Crystal	System	Method	Remark	Energy of reactive adsorption from the gas phase, negative for exothermic adsorption [eV]
HfCp(NMe2)3 adsorbed on bare rutile TiO2(110)	coverage 0.87 per nm², reacted: split into HfC9H17N2 (on O and Ti) and C2H6N (on Ti), 1 Hf-N bond opened	rev-vdW-DF2//r2SCAN+rVV10	not checked against measurements; depends on the slab's thickness; other products may be lower	-2.36
SiH2(NEt2)2 adsorbed on bare W(110)	coverage 0.67 per nm², reacted: split into SiC8H21N2 (on W) and H (on W), 1 C-H bond opened	vdW-DF2	the same calculation in r2SCAN+rVV10 missed its lab check; other products may be lower	-1.93
Co(CO)₃(NO) on unpassivated RuAl(110)	coverage 1.00 per nm², reacted: split into CoC2NO3 (on Al and Ru) and CO (on Ru), 1 Co-C bond opened	rev-vdW-DF2	the same calculation in r2SCAN+rVV10 missed its lab check; other products may be lower	-4.25
CH3 adsorbed on α-cristobalite SiO2(101) with 2.4 OSiMe3 and 2.4 OH per nm²	coverage 0.61 per nm², reacted: CH4 (with H from the surface, unbound)	RPBE-D3//r2SCAN+rVV10	not checked against measurements; one of several forms of this termination; other products may be lower	-0.43